Simulation summary

## Al4P3Sb (R3m, no. 160), zinc dopant on an aluminum site (Zn_Al) (site 4 of 4), on 1 of 16 sublattice sites
optB88-vdW results
remark: doubtful: it includes the strain energy of another functional's geometry
ΔE_sub: 0.9 eV

## InGaSe2 (R3m, no. 160)
PBE+D3(BJ) results
remark: doubtful: the gap is so narrow that the bands may be inverted
hole conductivity effective mass (directional harmonic mean): 0.110 mₑ

## ZrSnS4 (P2/m, no. 10), nanosheet, layer count 2
rVV10 results
ionization energy: 6.7 eV

## MgSn4GeO6 (Pmm2, no. 25)
rVV10 results
hole conductivity effective mass (directional harmonic mean): 1.240 mₑ
highest zone-center phonon frequency of the computed cell: 570.2 1/cm

## ZrTiSi4 (F222, no. 22)
DFT (r2SCAN) results
remark: doubtful: it includes the strain energy of another functional's geometry
formation energy: -0.5 eV atom⁻¹

## Al2AsSb (R3m, no. 160), (11-20) surface, 6.3-Å-thick slab
PBEsol+D3(BJ) results
ionization energy: 5.1 eV

## Na2Cu4S3 (C2/m), neutral S vacancy (site 3 of 3), 36-atom cell, from the pure elements
vdW-DF-cx results
remark: doubtful: it includes the strain energy of another functional's geometry
formation energy E_f: 2.9 eV

## Si2CGe (P3m1, no. 156), (11-20) surface, 5.1-Å-thick slab
DFT (LDA) results
near-Fermi-level density of states (DOS, window half-width ≈ 0.2 eV): 0.264 states/eV per atom

## diamond cubic Si (Fd-3m)
WC results
VRH shear modulus G: 61.09 GPa
VRH Young's modulus: 150.6 GPa
elastic modulus C11: 156.1 GPa
elastic modulus C12: 62.96 GPa
elastic modulus C44: 73.25 GPa
Poisson's ratio (Voigt–Reuss–Hill average): 0.233
lab value: shear modulus 64.5 GPa, Young's modulus 162 GPa, C11 166 GPa (diamond, single crystal, pure), C12 64 GPa (cubic, single crystal, 298 K), C44 80 GPa (single crystal, 300 K), Poisson's ratio 0.22 (polycrystal, polysilicon)

## ZnBi (Pbca, no. 61), (010) surface, 8.1-Å-thick slab
MACE-MPA-0 (machine-learned potential) results
surface energy γ: 0.1 J m-2

## InP, (110) film, about 8 Å thick, with Y for the outermost In
PW91 results
calculated minimum vertical band gap: 0.739 eV

## CuTiO2 (R-3m, no. 166), (11-20) surface, 8.7-Å-thick slab
DFT-PBE results
surface energy γ: 1.0 J m-2